First-principles data

Crystal & Symmetry & Case & Method & Remark & Result \\
\hline
BiIn2S6Sb & Pmn2_1 & +1.5% biaxial strain parallel to (100), zero out-of-plane strain & GGA-PBEsol & - & strain energy 2.348 meV atom⁻¹; average in-plane stress (tensile positive) 1.008 GPa \\
Ba2BrInO3 & P4/nmm & under biaxial strain of +2% in the (001) plane & GGA-PBEsol & - & frequency of the lowest Γ-point optical mode (negative values denote imaginary frequencies) 30.65 cm⁻¹; mean electronic dielectric constant ε_∞ 4.491; n_avg (long-wavelength limit, mean over directions) 2.119 \\
Nb2ZnC & P63/mmc & - & r²SCAN & - & electrical resistivity at 300 K 57.1 micro-ohm cm \\
CdS4TeZn4 & R3m & lattice parameters set to MgZn4S4Te values & MACE-MPA-0 (machine-learned potential) & without LO-TO splitting & highest phonon wavenumber at q = 0 (without LO–TO splitting) 321 cm⁻¹ \\
Au2INa3 & P4/mmm & - & GGA-PBEsol & without LO-TO splitting & highest phonon wavenumber at q = 0 (without LO–TO splitting) 187 cm⁻¹ \\
MgS2SeSn2 & Immm & lattice parameters set to MgPb2S2Se values & r²SCAN & - & frequency of the lowest Γ-point optical mode (negative values denote imaginary frequencies) -124.6 cm⁻¹ \\
CaWO4 & I41/a & +0.75% shear strain between [001] and [110] & PET-MAD-S 1.6 (machine-learned potential) & - & strain energy 0.084 meV atom⁻¹; shear stress component 0.270 GPa \\
Mo3Ta & Immm & under +1.5% shear between [010] and [001] & MVS & - & electronic density of states near the Fermi level (within about 0.2 eV) 0.433 states/eV per atom; average electron speed at the Fermi level 7.446 10⁵ m/s \\
MgZnCdSeTe2 & C2 & - & HSE & doubtful: it includes the strain energy of another functional's geometry & E_mix (ref. MgZn2SeTe2 and MgCd2SeTe2, both Imm2) 0.840 meV atom⁻¹ \\
GeVTe3 & R-3 & on the lattice of GeCrTe3 & rVV10 & - & calculated band-gap energy 0.00 eV \\
Cu2SeSnTe2 & Cmc2_1 & - & r2SCAN+rVV10 & - & calculated band-gap energy 0.00 eV \\
Pd3Si2 & R-3m & - & HSE & - & electronic density of states near the Fermi level (within about 0.2 eV) 0.363 states/eV per atom \\
Ni2RhTa & P4/mmm & - & MS-PBEl & - & electronic density of states near the Fermi level (within about 0.2 eV) 0.309 states/eV per atom; average electron speed at the Fermi level 2.689 10⁵ m/s \\
CaY2Zn2Au & I4mm & - & r2SCAN+D3(BJ)-ATM & - & mean atomic volume 22.9 Å³ per atom \\
AcAgOSe & P4/nmm & +1.5% biaxial strain parallel to (110), zero out-of-plane strain & GGA-PBEsol & without LO-TO splitting & highest phonon wavenumber at q = 0 (without LO–TO splitting) 409 cm⁻¹ \\
FeOSc3 & Pm-3m & under biaxial strain of -1.5% in the (111) plane & GGA-PBEsol & - & electronic density of states near the Fermi level (within about 0.2 eV) 1.090 states/eV per atom; near-E_F spin polarization 18.84 %; maximum local spin moment 2.111 Bohr magnetons; strain energy 4.633 meV atom⁻¹; average in-plane stress (tensile positive) -3.301 GPa \\
GaNb5 & P2/m & - & HISS & - & frequency of the lowest Γ-point optical mode (negative values denote imaginary frequencies) 117.9 cm⁻¹ \\
CdHg3Sn4Se4 & P3m1 & - & HSE & - & calculated band-gap energy 0.00 eV \\
As2LaTa & R-3m & - & MACE-MPA-0 (machine-learned potential) & - & second-order elastic constant C44 84.99 GPa; ν_H 0.273; v_L (polycrystal) 4.297 km s⁻¹; S-wave velocity of the polycrystalline material 2.402 km s⁻¹; elastic Debye temperature θ_D 281.7 K \\
Cs2Se4TlV & I-42m & -0.75% [110] uniaxial strain & HSE & - & calculated direct band gap 2.582 eV \\
full-Heusler MnRu2Sb & - & - & r2SCAN+rVV10 & - & mean atomic volume 14.8 Å³ per atom \\
K2LiSb & R3m & - & HSEsol & - & calculated band-gap energy 1.18 eV \\
BaCaLaNbO6 & I-4 & - & WC & - & calculated band-gap energy 3.51 eV \\
GaIn2N4Y & P-42m & lattice parameters set to YScIn2N4 values & GGA-PBEsol & doubtful & static dielectric constant ε_0 14.2 \\
Ta4W & R-3m & -4.5% [11-20] uniaxial strain & r²SCAN & - & electronic density of states near the Fermi level (within about 0.2 eV) 0.993 states/eV per atom; strain energy 20.53 meV atom⁻¹; uniaxial normal stress (compression negative) -8.026 GPa \\
KTlPb2Cl6 & R3 & +3% biaxial strain in the (10-10) plane & r²SCAN & - & frequency of the lowest Γ-point optical mode (negative values denote imaginary frequencies) 37.56 cm⁻¹; mean electronic dielectric constant ε_∞ 3.474; n_avg (long-wavelength limit, mean over directions) 1.864 \\
Sc3Al2GaN6 & P3m1 & - & r²SCAN & - & static dielectric constant ε_0 11.5 \\
AlMo4N2Si & P-6m2 & - & r²SCAN & - & electronic density of states near the Fermi level (within about 0.2 eV) 0.821 states/eV per atom \\
InPtZn2 & I-4m2 & - & GGA-PBEsol & - & formation energy from the elements -0.26 eV atom⁻¹ \\
platinum diselenide & R-3m & - & rVV10 & - & frequency of the lowest Γ-point optical mode (negative values denote imaginary frequencies) 157.7 cm⁻¹ \\
LaAuCuGa & R3m & - & MACE-MPA-0 (machine-learned potential) & - & formation energy from the elements -0.51 eV atom⁻¹ \\
AgAsLi2S4 & I-42m & +4.5% biaxial strain parallel to (100), zero out-of-plane strain & HSE03+SOC & - & calculated direct band gap 2.614 eV \\